Computed values

Hf3NbC4 (space group R-3m), (11-20) surface, 6.5 Å film by PBE -> work function 3.42 eV